Computed values

* Co<sub>3</sub>GaAl<sub>2</sub>In (C2/m): r2SCAN E<sub>f</sub> -0.2 eV atom⁻¹
* In<sub>2</sub>GaAlO<sub>6</sub> (R-3): r2SCAN E<sub>f</sub> -2.2 eV atom⁻¹
* NbW<sub>3</sub>Mo<sub>2</sub> (Imma): SevenNet-l3i5 (machine-learned potential) E<sub>f</sub> -0.1 eV atom⁻¹
* SrB<sub>2</sub>PtO<sub>6</sub> (R-3): SevenNet-0 (machine-learned potential) E<sub>f</sub> -2.1 eV atom⁻¹
* Ru<sub>4</sub>Sb<sub>3</sub>AsS<sub>4</sub> (P1): HSE06 E<sub>f</sub> -0.6 eV atom⁻¹
* VMoC (P3m1): optB88-vdW (remark: doubtful: it includes the strain energy of another functional's geometry) E<sub>f</sub> -0.4 eV atom⁻¹
* AgIn<sub>4</sub>Bi (Pm): HSE06 E<sub>f</sub> 0.0 eV atom⁻¹
* TiSTe (P2/m): LDA (remark: doubtful: it includes the strain energy of another functional's geometry) E<sub>f</sub> -1.1 eV atom⁻¹
* AgAuLiPO<sub>4</sub> (I-4): PBEsol E<sub>f</sub> -1.4 eV atom⁻¹
* MgGa<sub>3</sub> (Pm-3m): HSE06 (remark: doubtful: it includes the strain energy of another functional's geometry) E<sub>f</sub> -0.1 eV atom⁻¹
* BaAuIn<sub>2</sub>Si (I4mm): HSE06 (remark: doubtful: it includes the strain energy of another functional's geometry) E<sub>f</sub> -0.5 eV atom⁻¹
* Ta2NiGe (P21/m): MACE-MPA-0 (machine-learned potential) E<sub>f</sub> -0.3 eV atom⁻¹
* Ti<sub>2</sub>Sn<sub>3</sub>S<sub>4</sub>Se<sub>6</sub> (Cm), free-standing 2D crystal, 1-layer-thick film: vdW-DF-cx E<sub>f</sub> -0.7 eV atom⁻¹
* HfZrVTe<sub>4</sub>Se<sub>2</sub> (P1): rVV10 E<sub>f</sub> -0.7 eV atom⁻¹
* LaYAg<sub>2</sub> (Fm-3m): r²SCAN+SOC (remark: doubtful: it includes the strain energy of another functional's geometry) E<sub>f</sub> -0.3 eV atom⁻¹
* TiPtIn (P-62m): PBEsol E<sub>f</sub> -0.6 eV atom⁻¹